DFT results

luzonite Ga$_{0.75}$Al$_{0.25}$As (#215), Se$_{As}$ by a hydrogen-like model (on r2SCAN's band mass) (remark: a hydrogen-like estimate) => deepest defect level from the nearest band edge (HSE06) 0.01 eV, E$_{C}$ − E$_{D}$ for Se (HSE06) 0.01 eV
VO$_{2}$(B) by r2SCAN+U => mass per unit volume 4.03 g/cm^3, decomposition energy (negative if stable) 8 meV per atom, DOS at E$_{F}$ 0.25 per eV per atom [experiment: density = 4.05 g/cm³ (VO2(B))]
Ca3 N3 V1 (#63) by DFT-HSE06 => computed energy band gap 1.9 eV
Ba2 Sn1 (#62) by r2SCAN+rVV10 => mass per unit volume 5.04 g/cm^3, decomposition energy (negative if stable) -63 meV per atom, energy of cohesion 3.43 eV atom⁻¹
ordered Mg$_{0.2}$Cd$_{0.8}$Te (#119) by DFT-r2SCAN => shear modulus 14 GPa, Young's modulus 37 GPa
B4 Mn1 (#58), non-spin-polarized by DFT-r2SCAN => ΔH$_{f}$ -0.2 eV atom⁻¹
ZrGeTe4 (Cmc21), (010) surface by r2SCAN+rVV10 => surface energy σ 0.2 J/m^2
Ga1 N1 O2 Zn2 (#186) by r2SCAN+rVV10 => total magnetic moment per atom 0.0 μB per atom